DFT results

ordered Ge0.5Si0.5O2 (Cmmm), (001) plane strained biaxially by -0.8% by rigid-ion Morse (force field) (remark: without LO-TO splitting) → highest zone-center phonon 1018 cm⁻¹
Mg2GeO4 (P-3m1), +1.6% [11-20] uniaxial strain, lateral dimensions fixed by DFT-PBE → hole mass (harmonic mean over directions) 4.313 m_e, energy relative to the unstrained cell 1.154 meV/atom, uniaxial stress, positive in tension 2.395 GPa
Pb2HfTiO6 (Fm-3m) by DFT-PBEsol → bulk modulus 184 GPa
NiAs-type BaO, (0001) plane strained biaxially by -1% by PBE0+SOC → calculated band gap 4.54 eV; vs measured: unstrained BaO (Fm-3m): band gap = 4.2 eV (single crystal)
Mn6InGaC2 (P4/mmm) by SevenNet-0 (machine-learned potential) → volume 11.6 Å³ per atom
Cd4HgZnS6 (Cm) by SevenNet-0 (machine-learned potential) → shear modulus (Hill average) 15.82 GPa, Young's modulus (Hill average) 43.26 GPa, Poisson's ratio (Hill average) 0.367, longitudinal speed of sound in a polycrystal 3.899 km/s, transverse speed of sound in a polycrystal 1.786 km/s, elastic Debye temperature 204.0 K
AuBiCl4 (C2/m) by optB88-vdW (remark: without LO-TO splitting) → highest zone-center phonon 228 cm⁻¹
GeSb2SeTe3 (Imm2) by DFT-PBEsol → formation energy -0.04 eV per atom
WV2 (Fd-3m) by DFT-PBE → volume 14.3 Å³ per atom
TiSiO4 (Fmmm), at 6 GPa by WC → calculated smallest direct gap 3.444 eV
ZrTiSiGe (Pm), +1.6% uniaxial strain along [010] by DFT-PBEsol → longest distance from Ti to its first shell of neighbours 2.888 Å, mean transverse strain -0.485 %
TiCoGe (P-62m) by DFT (LDA) (remark: doubtful: it includes the strain energy of another functional's geometry) → formation energy -0.70 eV per atom
Ba2ScNbO6 (P4/mmm) by PET-OMat-S (machine-learned potential) → elastic constant C44 84.47 GPa
PtNiSi (P6_3/mmc), under 7.5 GPa pressure by DFT-PBEsol → volume 12.0 Å³ per atom
CsCd4P3 (R-3m) by DFT-r2SCAN → elastic Debye temperature 237.1 K
ordered Mg0.5Zn0.5Cl2 (P2/m) by GLLB-SC (remark: doubtful) → hole mass (harmonic mean over directions) 1.751 m_e
InCu3O2 (P2) by DFT-PBE → calculated band gap 0.00 eV
TiCoAl2 (I4/mmm) by DFT-PBEsol (remark: doubtful: it includes the strain energy of another functional's geometry) → formation energy -0.30 eV per atom
ScAl3O6 (Cm) by DFT-PBEsol → static dielectric constant 10.7
ordered Mg0.5Zn0.5O (P3m1), ordered P3m1 structure with 17% unlike-atom pairs by optB88-vdW → energy relative to the P3m1 order with 33% unlike pairs 1.929 meV/atom
FeS (P63mc) by PW91 (remark: doubtful) → density of states within about 0.2 eV of the Fermi level 1.039 states/eV per atom, mean Fermi velocity 2.713 10⁵ m/s
KNaMnO3 (Cmcm) by DFT-r2SCAN → largest spin moment on one atom 2.720 μB
TiNbH4 (R-3m) by DFT-PBEsol → formation energy -0.47 eV per atom
PtSe2, sheet, on the lattice of ZrSe2 by CHGNet 0.3.0 (machine-learned potential) (remark: without LO-TO splitting) → highest zone-center phonon 149 cm⁻¹